First-principles data

ScGeSe (P4/nmm, No. 129), (001) facet / the study of adsorption in HSE06 (starting from r2SCAN+rVV10's structures) / E$_{ads}$ of CO (HSE06): -0.37 eV